Calculated properties

formula & system & method & remark & result \\
\hline
P6_3mc GaN with a substitutional Cl_N concentration of 6.1×10²⁰ cm⁻³ (1.39% of N sites) & periodic charge-neutral doping, pristine r2SCAN lattice constants, SOC not included & TASK on r²SCAN geometries & not checked against measurements & Fermi level position above the conduction band edge of the undoped host in the rigid-band approximation (RBA) at the same electron count 1.325 eV; D(E$_{F}$) for rigid bands of the pure host at matched electron density 2e+21 per eV per cm³ \\
wurtzite CdS (P63mc) with I on 2.78% of the S sites (5.5×10²⁰ cm⁻³) & periodic array of neutral dopants, at the undoped r2SCAN+rVV10 lattice, no spin-orbit coupling & HSE06 on r²SCAN geometries & not checked against measurements & Fermi level position above the conduction band edge of the undoped host in the rigid-band approximation (RBA) at the same electron count 0.954 eV; D(E$_{F}$) for rigid bands of the pure host at matched electron density 1.2e+21 per eV per cm³ \\
2H-WSe$_{2}$ (P63/mmc) with a substitutional Cl_Se density of 3.2×10²⁰ cm⁻³ (1% of the Se sublattice) & bulk layered structure, periodically repeated neutral impurities, r2SCAN+rVV10 lattice of the pure host, spin-orbit coupling not included & r²SCAN on r²SCAN+rVV10 geometries & not checked against measurements & penetration of the Fermi level into the conduction band of the impurity-free host with as many electrons in a uniform positive background 0.100 eV \\
InN:C (P63mc, [C] = 2.0×10²¹ cm⁻³, 6.25% of In sites) & neutral dopants in periodic images, cell of undoped host at r2SCAN, C$_{s}$, no SOC & LAK on r²SCAN geometries & not checked against measurements; the host is distorted throughout the cell; the Fermi level is uncertain & Fermi level relative to the conduction band minimum 1.737 eV \\
F-43m ZnTe with [Br_Te] = 1.1×10²¹ cm⁻³ (6.25% of Te sites) & ordered neutral dopants, r2SCAN+rVV10 lattice parameters of the pristine host, spin-orbit coupling neglected & TASK on r²SCAN geometries & not checked against measurements; the sampled k-points may miss some valleys & penetration of the Fermi level into the conduction band of the impurity-free host with as many electrons in a uniform positive background 0.592 eV \\
P6_3mc InN with a substitutional C_In concentration of 8.9×10²⁰ cm⁻³ (2.78% of In sites) & neutral dopants in periodic images, cell of undoped host at r2SCAN, C$_{s}$, no SOC & HSE06 on r²SCAN geometries & not checked against measurements & Fermi level relative to the conduction band minimum 1.414 eV \\
2H-WSe2 (P63/mmc) with Cl on 2.08% of the Se sites (6.7×10²⁰ cm⁻³) & bulk layered crystal, periodic array of neutral dopants, at the undoped r2SCAN+rVV10 lattice, no spin-orbit coupling & HSE06 on r²SCAN+rVV10 geometries & not checked against measurements & Fermi level position above the conduction band edge of the undoped host in the rigid-band approximation (RBA) at the same electron count 0.170 eV; D(E$_{F}$) for rigid bands of the pure host at matched electron density 6.3e+21 per eV per cm³ \\
iodine-doped CdTe (F-43m) with a dopant concentration of 4.5×10²⁰ atoms/cm³ (3.12% of the tellurium replaced) & ordered neutral dopants, r2SCAN+rVV10 lattice parameters of the pristine host, spin-orbit coupling neglected & LAK on r²SCAN geometries & not checked against measurements; the sampled k-points may miss some valleys & Fermi level relative to the conduction band minimum 0.953 eV \\